Q: What does r2SCAN give for C1 N1 Na1 O1 [#8]?
A: The V/N is 13.7 Å^3/atom.

Task: estimate the r²SCAN+rVV10 result for SrMnSnS4 [Fdd2].
Answer: net magnetic moment μ 0.00 μB per atom

Q: What does optB86b-vdW give for C1 Y1 [#12]?
A: The formation energy is -0.34 eV atom⁻¹.

Q: What does HSE06 give for BaBi2W4O16 [C2/c]?
A: The calculated Eg is 4.44 eV.

Task: estimate the r2SCAN result for Hf2CS MAX phase [#194].
Answer: bulk modulus B0 183 GPa

Q: What does r²SCAN+U+rVV10 give for Cr1 Cu1 O4 [#63]?
A: The density is 4.31 g/cc and the energy above the convex hull of competing phases is -23 meV per atom.

Task: estimate the r2SCAN result for HfZr3C4 [Pm-3m].
Answer: critical strain at the ideal tensile strength 20 % and ideal tensile strength along ⟨100⟩ 31.5 GPa

Task: estimate the r2SCAN result for Ti4AlN2 [Cmcm].
Answer: density 4.67 g/cc, energy above the convex hull of competing phases 73 meV per atom, cohesive energy per atom 5.85 eV atom⁻¹ and DOS at EF 0.46 per eV per atom

Q: What does PBEsol give for Fe5 Ni2 [#12]?
A: The density is 9.07 g/cc, the energy above the convex hull of competing phases is 109 meV per atom and the DOS at EF is 1.18 per eV per atom.

Q: What does r²SCAN+rVV10 give for Mg4TeSe3 [P-43m]?
A: The density is 3.45 g/cc and the cohesive energy per atom is 3.56 eV atom⁻¹.

Q: What does r²SCAN with independent particles and HSE06's gap, at long wavelengths give for Ba3 O5 Si1 [#140] (gap: HSE06, wavelength: 589, thickness: 500)?
A: The static refractive index in the independent-particle approximation is 1.84 and the long-wavelength birefringence in the independent-particle approximation is 0.008.

Q: What does r2SCAN give for Co4 Ni1 Zr5 [#123]?
A: The shear modulus is 57 GPa and the tensile modulus is 149 GPa.